compound & space group & case & method & remark & result \\
\hline
Hf4CoAg & P4/mmm & - & r2SCAN+rVV10 & - & ΔH$_{f}$ -0.18 eV per atom \\
Mg-Pd-Cu compound MgPd$_{2}$Cu & P4/mmm & - & HSE06 & - & DOS within ~0.2 eV of E$_{F}$ 0.153 states/eV per atom; average v$_{F}$ 10.34 10⁵ m/s \\
Ti-Ir-Ni compound Ti$_{2}$IrNi$_{3}$ & R$\bar{3}$m & - & AM05 & - & DOS within ~0.2 eV of E$_{F}$ 1.268 states/eV per atom \\
ZnCdAt$_{4}$ & P2/m & - & r2SCAN+rVV10 & doubtful: it includes the strain energy of another functional's geometry & ΔE$_{mix}$ vs. P$\bar{3}$m1 CdAt$_{2}$ and P$\bar{3}$m1 ZnAt$_{2}$ 8.053 meV per atom \\
cesium gold chloride (Cs$_{2}$AuCl) & Fm$\bar{3}$m & - & PBEsol & - & compression modulus 16 GPa \\
RbCs4AuP2 & R-3m & - & LDA & - & θ$_{D}$ from elastic constants 131.0 K \\
lanthanum aluminum oxide (La$_{3}$AlO) & Pm$\bar{3}$m & - & PET-MAD-S 1.6 (machine-learned potential) & - & volume per atom 25.1 Å³ per atom \\
tetragonal BaTiN2 & P4/nmm & - & r2SCAN & - & elastic stiffness coefficient c$_{33}$ 137.0 GPa; elastic stiffness coefficient c$_{44}$ 36.05 GPa; Poisson's ratio (Hill) 0.307; polycrystalline P-wave velocity 5.670 km/s; transverse sound velocity v$_{t}$ of the polycrystalline aggregate 2.990 km/s; θ$_{D}$ from elastic constants 395.1 K \\
InGa3PSb3 & P3m1 & - & HSE12+SOC & - & computed band gap 0.27 eV \\
Fe-Al compound FeAl & Imma & - & PET-OMat-S (machine-learned potential) & without LO-TO splitting & highest phonon wavenumber at q = 0 (without LO–TO splitting) 371 cm⁻¹ \\
Mg-Ti-Ir-Ga compound MgTiIrGa & F$\bar{4}$3m & - & SevenNet-l3i5 (machine-learned potential) & without LO-TO splitting & highest phonon wavenumber at q = 0 (without LO–TO splitting) 249 cm⁻¹ \\
SrCuO$_{6}$I & P312 & uniaxial [1$\bar{1}$00] strain of +1.5% & PBEsol & - & maximum local spin moment 0.911 μB \\
Ti-Mn-Ru compound TiMnRu$_{2}$ & P4/mmm & - & optB88-vdW+SOC & - & DOS within ~0.2 eV of E$_{F}$ 0.552 states/eV per atom; maximum local spin moment 3.028 μB; magnitude of the largest atomic orbital magnetic moment 0.041 μB \\
calcium magnesium sulfide (Ca$_{5}$MgS$_{6}$) & C2/m & - & r2SCAN+D3(BJ)-ATM & - & directional harmonic mean hole mass ⟨1/m$_{h}$*⟩⁻¹ 0.524 m_0 \\
BaFe2PAs & I4mm & -1.5% uniaxial strain along [100] & HSE06 & - & volume per atom 18.1 Å³ per atom \\
calcium yttrium silver germanide (CaYAg$_{2}$Ge$_{2}$) & P$\bar{3}$m1 & - & HSEsol & without LO-TO splitting & highest phonon wavenumber at q = 0 (without LO–TO splitting) 209 cm⁻¹ \\